{"compound": "tetragonal (P42/nmc) HfO2 with Gd on 6.25% of the cation sites and F on 3.12% of the anion sites", "system": "stress-free, one quasi-random Hf30Gd2O62F2 cell", "method": "r2SCAN+rVV10", "remark": "the tetragonal cell is distorted, and is tetragonal only on average", "CN_eff(Gd)": 7.6, "mean interatomic distance from Gd to its bonded neighbors [Å]": 2.336, "CN_eff(Hf)": 6.5, "mean interatomic distance from Hf to its bonded neighbors [Å]": 2.131, "CN_eff(O)": 3.3, "mean interatomic distance from O to its bonded neighbors [Å]": 2.139}
{"compound": "HfO2 + 12.5 at.% Gd + 12.5 at.% Nb (cation basis), orthorhombic Pbca, antipolar", "system": "stress-free, one quasi-random Hf24Gd4Nb4O64 cell", "method": "r2SCAN+rVV10", "CN_eff(Gd)": 6.8, "mean interatomic distance from Gd to its bonded neighbors [Å]": 2.283, "CN_eff(Hf)": 6.8, "mean interatomic distance from Hf to its bonded neighbors [Å]": 2.137, "CN_eff(Nb)": 6.5, "mean interatomic distance from Nb to its bonded neighbors [Å]": 2.047}
{"compound": "monoclinic (P21/c) Hf0.5Zr0.5O2 with Gd on 3.12% of the cation sites and Ta on 3.12% of the cation sites", "system": "stress-free, one quasi-random Hf15Zr15GdTaO64 cell", "method": "r2SCAN+rVV10", "CN_eff(Gd)": 6.8, "mean interatomic distance from Gd to its bonded neighbors [Å]": 2.277, "CN_eff(Hf)": 6.7, "mean interatomic distance from Hf to its bonded neighbors [Å]": 2.129, "CN_eff(Zr)": 6.7, "mean interatomic distance from Zr to its bonded neighbors [Å]": 2.141}
{"compound": "Gd-doped polar orthorhombic ZrO2 (Pca2₁) with Gd on 6.25% of cation sites and charge-compensating vacancies on 1.56% of O sites", "system": "clamped to the polar phase's (001) plane at +1% biaxial strain, in its own lowest orientation, one quasi-random Zr30Gd2O63 cell", "method": "r2SCAN+rVV10", "CN_eff(Gd)": 6.9, "mean interatomic distance from Gd to its bonded neighbors [Å]": 2.329, "CN_eff(Zr)": 6.6, "mean interatomic distance from Zr to its bonded neighbors [Å]": 2.146, "CN_eff(O)": 3.3, "mean interatomic distance from O to its bonded neighbors [Å]": 2.151}
{"compound": "monoclinic (P21/c) ZrO2 with Gd on 12.5% and Si on 6.25% of cation sites and compensating vacancies on 3.12% of O sites", "system": "stress-free, one quasi-random Zr26Gd4Si2O62 cell", "method": "r2SCAN+rVV10", "CN_eff(Gd)": 6.2, "mean interatomic distance from Gd to its bonded neighbors [Å]": 2.296, "CN_eff(Zr)": 6.4, "mean interatomic distance from Zr to its bonded neighbors [Å]": 2.131, "CN_eff(Si)": 4.0, "mean interatomic distance from Si to its bonded neighbors [Å]": 1.665}
{"compound": "Gd-doped polar orthorhombic HfO2 (Pca2₁) with Gd on 6.25% of cation sites and charge-compensating vacancies on 1.56% of O sites", "system": "(001) film at +3% biaxial strain, one quasi-random Hf30Gd2O63 cell", "method": "r2SCAN+rVV10", "CN_eff(Gd)": 6.4, "mean interatomic distance from Gd to its bonded neighbors [Å]": 2.318, "CN_eff(Hf)": 6.3, "mean interatomic distance from Hf to its bonded neighbors [Å]": 2.138, "CN_eff(O)": 3.2, "mean interatomic distance from O to its bonded neighbors [Å]": 2.145}
{"compound": "Gd-doped polar orthorhombic Hf0.5Zr0.5O2 (Pca2₁) with Gd on 6.25% of cation sites and charge-compensating vacancies on 1.56% of O sites", "system": "clamped to the polar phase's (111) plane at -3% biaxial strain, in its own lowest orientation, one quasi-random Hf15Zr15Gd2O63 cell", "method": "r2SCAN+rVV10", "CN_eff(Gd)": 6.4, "mean interatomic distance from Gd to its bonded neighbors [Å]": 2.272, "CN_eff(Hf)": 6.7, "mean interatomic distance from Hf to its bonded neighbors [Å]": 2.109, "CN_eff(Zr)": 6.6, "mean interatomic distance from Zr to its bonded neighbors [Å]": 2.120}
{"compound": "Gd–Ce co-doped polar o-phase Hf0.5Zr0.5O2 (Pca2_1) with Gd on 6.25% and Ce on 3.12% of cation sites, compensated by vacancies on 1.56% of O sites", "system": "stress-free, one quasi-random Zr15Hf14Gd2CeO63 cell", "method": "r2SCAN+rVV10", "CN_eff(Gd)": 6.9, "mean interatomic distance from Gd to its bonded neighbors [Å]": 2.312, "CN_eff(Hf)": 6.7, "mean interatomic distance from Hf to its bonded neighbors [Å]": 2.131, "CN_eff(Zr)": 6.6, "mean interatomic distance from Zr to its bonded neighbors [Å]": 2.144}
{"compound": "tetragonal (P42/nmc) HfO2 with Gd on 6.25% of the cation sites, Sc on 6.25% of the cation sites and compensating vacancies on 3.12% of the O sites", "system": "stress-free, one quasi-random Hf28Gd2Sc2O62 cell", "method": "r2SCAN+rVV10", "remark": "the tetragonal cell is distorted, and is tetragonal only on average", "CN_eff(Gd)": 7.3, "mean interatomic distance from Gd to its bonded neighbors [Å]": 2.337, "CN_eff(Hf)": 6.7, "mean interatomic distance from Hf to its bonded neighbors [Å]": 2.133, "CN_eff(Sc)": 6.4, "mean interatomic distance from Sc to its bonded neighbors [Å]": 2.153}
{"compound": "tetragonal (P42/nmc) HfO2 with Gd on 12.5% of the cation sites, Ti on 6.25% of the cation sites and compensating vacancies on 3.12% of the O sites", "system": "stress-free, one quasi-random Hf26Gd4Ti2O62 cell", "method": "r2SCAN+rVV10", "remark": "the tetragonal cell is distorted, and is tetragonal only on average; nearer to cubic than to tetragonal", "CN_eff(Gd)": 7.7, "mean interatomic distance from Gd to its bonded neighbors [Å]": 2.366, "CN_eff(Hf)": 6.7, "mean interatomic distance from Hf to its bonded neighbors [Å]": 2.134, "CN_eff(Ti)": 5.0, "mean interatomic distance from Ti to its bonded neighbors [Å]": 1.944}
{"compound": "tetragonal Hf0.5Zr0.5O2 (P42/nmc) whose cation sites are 6.25% Gd and 6.25% Ga and whose O sites are 3.12% vacant for charge compensation", "system": "stress-free, one quasi-random Hf14Zr14Gd2Ga2O62 cell", "method": "r2SCAN+rVV10", "CN_eff(Gd)": 7.9, "mean interatomic distance from Gd to its bonded neighbors [Å]": 2.352, "CN_eff(Hf)": 6.7, "mean interatomic distance from Hf to its bonded neighbors [Å]": 2.135, "CN_eff(Zr)": 6.6, "mean interatomic distance from Zr to its bonded neighbors [Å]": 2.145}
{"compound": "tetragonal (P42/nmc) ZrO2 co-doped with 3.12 at.% Gd and 3.12 at.% Ta (cation basis)", "system": "stress-free, one quasi-random Zr30GdTaO64 cell", "method": "r2SCAN+rVV10", "CN_eff(Gd)": 7.7, "mean interatomic distance from Gd to its bonded neighbors [Å]": 2.325, "CN_eff(Zr)": 6.7, "mean interatomic distance from Zr to its bonded neighbors [Å]": 2.154, "CN_eff(Ta)": 4.4, "mean interatomic distance from Ta to its bonded neighbors [Å]": 1.935}
{"compound": "tetragonal ZrO2 (P42/nmc) whose cation sites are 12.5% Gd and 6.25% Ce and whose O sites are 3.12% vacant for charge compensation", "system": "stress-free, one quasi-random Zr26Gd4Ce2O62 cell", "method": "r2SCAN+rVV10", "CN_eff(Gd)": 7.5, "mean interatomic distance from Gd to its bonded neighbors [Å]": 2.347, "CN_eff(Zr)": 6.7, "mean interatomic distance from Zr to its bonded neighbors [Å]": 2.155, "CN_eff(Ce)": 7.7, "mean interatomic distance from Ce to its bonded neighbors [Å]": 2.310}
{"compound": "tetragonal ZrO2 (P42/nmc) whose cation sites are 6.25% Gd and 3.12% Si and whose O sites are 1.56% vacant for charge compensation", "system": "stress-free, one quasi-random Zr29Gd2SiO63 cell", "method": "r2SCAN+rVV10", "CN_eff(Gd)": 7.8, "mean interatomic distance from Gd to its bonded neighbors [Å]": 2.349, "CN_eff(Zr)": 6.6, "mean interatomic distance from Zr to its bonded neighbors [Å]": 2.151, "CN_eff(Si)": 4.0, "mean interatomic distance from Si to its bonded neighbors [Å]": 1.670}
{"compound": "polar orthorhombic (Pca21) ZrO2 with Gd on 18.8% of the cation sites and compensating vacancies on 4.69% of the O sites", "system": "stress-free, one quasi-random Zr26Gd6O61 cell", "method": "r2SCAN+rVV10", "remark": "the polar phase is strongly distorted; a more distorted form of the stress-free polar phase is lower", "CN_eff(Gd)": 6.4, "mean interatomic distance from Gd to its bonded neighbors [Å]": 2.310, "CN_eff(Zr)": 6.5, "mean interatomic distance from Zr to its bonded neighbors [Å]": 2.144, "CN_eff(O)": 3.4, "mean interatomic distance from O to its bonded neighbors [Å]": 2.164}
{"compound": "monoclinic (P21/c) ZrO2 with Gd on 6.25% of the cation sites, Ce on 3.12% of the cation sites and compensating vacancies on 1.56% of the O sites", "system": "stress-free, one quasi-random Zr29Gd2CeO63 cell", "method": "r2SCAN+rVV10", "CN_eff(Gd)": 6.7, "mean interatomic distance from Gd to its bonded neighbors [Å]": 2.299, "CN_eff(Zr)": 6.6, "mean interatomic distance from Zr to its bonded neighbors [Å]": 2.142, "CN_eff(Ce)": 6.0, "mean interatomic distance from Ce to its bonded neighbors [Å]": 2.250}